We ran r2SCAN+rVV10 on C$_{3}$H$_{3}$O$_{3}$N$_{2}$Br (space group #11) and found that its C–H nearest-neighbor distance is 1.08 Å, its O–N nearest-neighbor distance is 1.21 Å, its C–N nearest-neighbor distance is 1.31 Å, its C–O nearest-neighbor distance is 1.31 Å and its C–Br nearest-neighbor distance is 1.84 Å.